First-principles data

compound, system, functional, remark, result
nitrogen substituting for oxygen in amorphous gallium zinc oxide with Ga:Zn = 1:1, "charge +1, as N bonded to an O, with O bonded to Ga at 1.85 Å, and N bonded to Ga at 1.89 Å, Ga at 1.98 Å, Zn at 1.99 Å", r²SCAN, a learned potential made the glass, r(O–N) 1.481 Å; largest harmonic vibrational wavenumber with only the defect atoms free to move 884 cm^-1; Bader effective charge of that O -0.83 e; Bader effective charge of that N -0.93 e
"I elimination, SiI3N(C(CH3)(NCH3))(CH3)* → SiI2N(C(CH3)(NCH3))(CH3)* + I*, on Sc/Si-terminated ScSi(010) (c < a < b axis convention)", -, r²SCAN+rVV10//rev-vdW-DF2, "the same calculation in rev-vdW-DF2 missed its lab check; it probably has a faster way to split; no saddle, as the path falls straight to the products; a reactant or product has no intact minimum; further bonds break past the saddle", "highest energy on the proposed pathway, relative to the vapor-phase reactant -1.63 eV"
the product complex of the gas-phase ligand exchange MoO2(acac)2 + Al(CH3)3 → MoO2(acac)(CH3) + Al(acac)(CH3)2, singlet; acac: acetylacetonate, ωB97X-D3(BJ), -, Al–O distance (bond formed in the reaction) 1.84 Å; Mayer bond order of the Al–O bond formed in the reaction 1.37
elementary step CH3OH* ⟶ CH2OH* + H* on a Ru(0001) surface precovered with hexafluoroacetylacetonate at 1.3 nm⁻², "1.59 nm² cell, hfac: hexafluoroacetylacetonate", RPBE//rev-vdW-DF2, -, Ea from the adsorbed reactant 0.99 eV; reverse reaction barrier with respect to separately adsorbed products 0.92 eV